Computed values

cubic Mn$_{3}$RhSi in P2$_{1}$3 by r2SCAN => max. atomic moment 3.83 μ_B, spontaneous magnetization 0.57 T, magnitude of the spin polarisation of the Fermi-level density of states 35 %, energetic preference for ferromagnetism over the lowest-lying alternative ordering -78 meV per magnetic atom
orthorhombic Nb$_{3}$CrMn$_{2}$AlSi$_{2}$ in Amm2 by r2SCAN => max. atomic moment 3.24 μ_B, spontaneous magnetization 0.68 T, magnitude of the spin polarisation of the Fermi-level density of states 43 %, energetic preference for ferromagnetism over the lowest-lying alternative ordering 56 meV per magnetic atom